Simulation summary

trigonal YOF, antimony at the yttrium position; HSE (remark: a further charge may be stable); highest stable charge state 2 e; minimum stable charge state 0.00 e
BuNH2 adsorbed on amorphous SiO2 with 4.1 F per nm², not dissociated, surface concentration 0.69E14 cm-2; rev-vdW-DF2//r²SCAN+rVV10 (remark: not checked against measurements; distant slab atoms move, so it may depend on the cell's size; one small patch, and a learned potential made the glass; the surface is metastable, as it has a lower form); adsorption energy, defined as E(adsorbate/surface) − E(surface) − E(free adsorbate) -0.83 eV